We ran PBEsol+U on the (0001) surface of Li2MnO2 (space group P-3m1) (5.2 Å film) and found that its magnetic moment is 1.00 μB per atom. We ran PBEsol on tetragonal manganese cadmium silicide (Mn2CdSi) (space group P4/mmm) and found that its magnetic moment is 1.11 μB per atom. We ran BLYP on monoclinic MnFe6 intermetallic (space group C2/m) and found that its magnetic moment is 1.95 μB per atom. We ran PBE on the (001) facet of orthorhombic MnP (space group Pnma) (8.8 Å film) and found that its magnetic moment is 0.89 μB per atom. When the (110) facet of L10 MnGa (space group P4/mmm) (3.8 Å film) is calculated with r²SCAN, the magnetic moment is 1.91 μB per atom. When the (100) facet of monoclinic tantalum manganese germanide (TaMnGe4) (space group C2/m) (12.2 Å film) is calculated with PBEsol, the magnetic moment is 0.25 μB per atom. When the (111) facet of alpha-Fe (4.9 Å film) is calculated with PBEsol, the magnetic moment is 2.67 μB per atom. We ran RPBE on the (10-10) facet of trigonal cadmium manganese telluride (CdMn3Te4) (space group P-3m1) (11.0 Å film) (remark: not the ground state) and found that its magnetic moment is 1.62 μB per atom.